First-principles data

## KLaHf2O6 in Pmm2
r2SCAN results
mean electron mass: 0.67 electron masses

## Pb8SeTe7 in C2/m, under uniaxial strain of -0.8% in the [010] direction
PBE results
mean electron mass: 0.14 electron masses

## TiSi2O6 in C222, +2.4% biaxial strain in the (100) plane
PBE results
remark: doubtful
mean electron mass: 2.60 electron masses

## RbNaLi2O2 in Pmn21, -1.2% uniaxial strain along [001]
r2SCAN results
mean electron mass: 0.49 electron masses

## BaCdAsF in P4/nmm
LDA results
mean electron mass: 0.24 electron masses

## Mg4Sn2SiGeN8 in P1
GLLB-SC results
mean electron mass: 0.27 electron masses

## La2BiAl3O9 in P-3m1
WC results
remark: doubtful
mean electron mass: 0.44 electron masses

## chalcopyrite ZnGeP2, biaxial ε_∥ = -3%, (001) plane
mBJ results
mean electron mass: 0.37 electron masses

## MgZn4O5 in R3m, +1.5% biaxial strain in the (0001) plane
PBEsol results
mean electron mass: 0.18 electron masses

## InAlSb2 in P3m1
PBEsol results
mean electron mass: 0.04 electron masses

## BaSrTi2O6 in P4/mmm, +1% uniaxial deformation along [001], cell otherwise fixed
PBEsol results
mean electron mass: 0.56 electron masses

## YScNb2O8 in P2, biaxial ε_∥ = +1.5%, (001) plane
rev-vdW-DF2 results
mean electron mass: 2.77 electron masses

## InGa3O6 in Cm, under uniaxial strain of -1% in the [100] direction
GLLB-SC results
mean electron mass: 0.27 electron masses

## LiCuCl2 in R-3m
PBE+D3(BJ) results
mean electron mass: 0.38 electron masses

## GaAl3B2As6 in Cm, biaxial ε_∥ = -0.5%, (001) plane
LDA results
mean electron mass: 0.21 electron masses

## Hf3TiS8 in P-3m1
PBE+rVV10L results
remark: doubtful
mean electron mass: 1.16 electron masses

## CdMn2ZnTe4 in Cm
PBE+U results
mean electron mass: 0.10 electron masses

## Sn2CN4 in Aea2
GLLB-SC results
mean electron mass: 0.58 electron masses

## Ta2NbVO10 in Pm
r2SCAN results
remark: doubtful
mean electron mass: 1.98 electron masses

## CdZnIn4O8 in F-43m, +0.75% uniaxial strain along [001]
PBEsol results
mean electron mass: 0.15 electron masses

## MgZnF4 in Cmmm
PBE+D3(BJ) results
mean electron mass: 0.51 electron masses

## MgCdZn2O4 in Pm, (100) biaxial strain, ε_∥ = +3%, ε_⊥ = 0
PBE results
mean electron mass: 0.15 electron masses

## columbite-type SnO2
optB88-vdW results
mean electron mass: 0.14 electron masses
lab value: SnO2 (P42/mnm): electron mass 0.3 m_e (density-of-states)

## Pb2HfZrO6 in R3m
PBE results
mean electron mass: 0.35 electron masses